DFT results

We ran PBEsol on Se on Ge's site in diamond-cubic Ge [Fd-3m] (neutral) (remark: rough, as its electronic state depends on the k-points; the host's gap nearly or wholly closes in this functional; the force constants are rough) and found that its on-site force constant of Se (softest direction) is 5.3 eV/Å², its on-site force constant of Se (intermediate direction) is 5.3 eV/Å² and its on-site force constant of Se (stiffest direction) is 6.4 eV/Å².
We ran HSE06 on Se replacing C in 4H-SiC (4H structure, h site of the C sublattice, charge-neutral defect) (remark: from a small supercell, whose images affect the defect strongly) and found that its on-site force constant of Se (softest direction) is 16.4 eV/Å², its on-site force constant of Se (intermediate direction) is 22.5 eV/Å² and its on-site force constant of Se (stiffest direction) is 22.5 eV/Å².
When Se on O's site in bixbyite In2O3 [Ia-3] (neutral) is calculated with HSE06, the on-site force constant of Se (softest direction) is 9.0 eV/Å², the on-site force constant of Se (intermediate direction) is 11.7 eV/Å² and the on-site force constant of Se (stiffest direction) is 25.0 eV/Å².
We ran r²SCAN on Se replacing As in As1 In1 (in the q = +1 charge state) (remark: the host's gap nearly or wholly closes in this functional) and found that its on-site force constant of Se (in any direction) is 6.0 eV/Å².